When face-centered cubic Pd is calculated with RPBE, the local spin moment on Pd is 0.31 Bohr magnetons.